Calculated properties

## Pd2Ni (C2/m)
MS1 results
net magnetic moment μ: 0.51 μ_B/atom

## CrSeI (P21/m), sheet, 2 layers
r²SCAN+rVV10 results
net magnetic moment μ: 1.00 μ_B/atom

## Co4Cu3 (R-3m), (11-20) surface, 3.7 Å film
GGA-PBEsol results
net magnetic moment μ: 1.03 μ_B/atom

## FrRbMnF6 (F-43m)
GGA-PBEsol results
net magnetic moment μ: 0.33 μ_B/atom

## TmVO4 (I41/a)
TM results
net magnetic moment μ: 0.33 μ_B/atom

## RuAl8, (100) slab, about 13 Å thick ({110} on the underlying cubic axes), with Ti for the outermost Al
GGA-PBEsol results
net magnetic moment μ: 0.04 μ_B/atom

## MnCo4(110) surface (I4/m), 7.7 Å film
HSE12 results
net magnetic moment μ: 2.40 μ_B/atom

## Co(0001) surface (P6/mmm), 8.8 Å film
r²SCAN results
net magnetic moment μ: 1.88 μ_B/atom

## HfMn6Sn6(10-11) surface (P6/mmm), 4.1 Å film
r²SCAN results
net magnetic moment μ: 1.88 μ_B/atom

## Li2TlMnBr6 (P-1)
HSE results
net magnetic moment μ: 0.40 μ_B/atom

## CoPt(100) surface (P4/nmm), 10.7 Å film
r²SCAN results
net magnetic moment μ: 1.20 μ_B/atom

## AuCrTe2 (R-3m), (10-10) surface, 3.4 Å film
HSE results
net magnetic moment μ: 0.79 μ_B/atom